At the r2SCAN level, CaZr$_{27}$Ti$_{26}$C$_{54}$ in P-1, no. 2 shows an energy of formation of -0.9 eV/atom.
According to r2SCAN+rVV10, CaGa2I6 in P42/m has an energy of formation of -0.9 eV/atom.
At the rev-vdW-DF2 level, Bi$_{2}$SiTe$_{4}$ in R-3m, no. 166 shows a volume of 32 Å³/atom.
At the r2SCAN level, the neutral oxygen vacancy (VO) in TaO$_{2}$ (tantalum dioxide) in P2$_{1}$/c, no. 14 (O-rich regime) shows a defect formation energy of 6.0 eV.
At the r2SCAN+rVV10, harmonic level, ZrSnF$_{6}$ in P2/c, no. 13 (element: Sn) shows a root-mean-square displacement of Sn along one axis at 298 K by r2SCAN of 0.102 Å.
At the r2SCAN level, Ti$_{4}$N$_{5}$ in I4/m, no. 87 shows a volume of 10 Å³/atom.
At the r2SCAN level, a (001) slab of K$_{2}$Nb$_{3}$F$_{9}$ in C2/m, no. 12 shows an ionization energy of 4.1 eV.
At the r2SCAN+rVV10 level, a (11-20) slab of Cd$_{5}$TeSe$_{4}$ in R3m, no. 160 shows an ionization energy of 5.8 eV.
According to r2SCAN, TaCuGa in Cmcm, no. 63 has a density of 12.27 g/cm³, an energy above competing phases of -6 meV/atom, a cohesive energy of 5.15 eV/atom and a states at Fermi level of 0.34 per eV per atom.
At the r2SCAN+rVV10 level, CuSnF$_{6}$ in P-1, no. 2 shows a density of 4.90 g/cm³, an energy above competing phases of -45 meV/atom and a cohesive energy of 4.03 eV/atom.
At the r2SCAN, against HSE06's band edges level, the hydrogen interstitial (H$_\text{i}$) in LiScSe$_{2}$ in R-3m, no. 166 shows a defect's donor level, below the conduction-band bottom of 0.73 eV, a defect's deepest level, from the nearer band edge of 0.73 eV, a defect's acceptor level, above the valence-band top of 1.27 eV and a formation energy of interstitial H⁺ at the valence-band top of 0.84 eV.
At the r2SCAN+rVV10 level, Gd3AlO6 in Cmc21 shows an energy of formation of -3.7 eV/atom.
According to r2SCAN+rVV10, Cu$_{7}$Zn$_{4}$Ge in P-1, no. 2 has a bulk modulus of 142 GPa.
At the r2SCAN+rVV10 level, a (20-21) slab of NiAs-type zirconium monotelluride in P6$_{3}$/mmc, no. 194 shows a work function of 3.6 eV.
According to HSE06, SrAg$_{2}$SiSe$_{4}$ in I-42m, no. 121 has a calculated least direct gap of 1.66 eV and a calculated band gap with spin-orbit coupling of 0.91 eV.
At the r2SCAN level, a (10-1) slab of monoclinic double perovskite strontium gadolinium tantalate shows an ionization energy of 5.6 eV.
At the r2SCAN+U level, Al$_{2}$WO$_{6}$ in P-31m, no. 162 shows a volume of 9 Å³/atom.
At the r2SCANh level, Ca7ZnMo8O32 in P1 (no spin) shows a density of 4.42 g/cm³.
At the HSE06 level, monoclinic Li2SnO3 in C2/c shows a volume of 10 Å³/atom.
According to r2SCAN+rVV10, MgIn$_{2}$Se$_{4}$ (magnesium indium selenide) in R-3m, no. 166 has a calculated band gap of 0.8 eV.
At the r2SCAN level, the neutral oxygen vacancy (VO) in Sm$_{2}$O$_{2}$Te in I4/mmm, no. 139 (O-rich regime) shows a defect formation energy of 6.7 eV.
At the r2SCAN+rVV10 level, HfTe$_{4}$ in P4/mcc, no. 124 shows a net moment of 0.0 μB/atom.
At the r2SCAN+rVV10 level, Hf$_{6}$NiSb$_{2}$ in P-62m, no. 189 shows an energy of formation of -0.6 eV/atom.
At the r2SCAN level, MnCo3Si4 in R3 shows a shear modulus of 140 GPa and a Young's modulus of 349 GPa.